First-principles data

PBEsol with the dimer method gives thallium ejected from its lattice site in GaAs under an applied strain of +1.5% a barrier against return of 0.105 eV.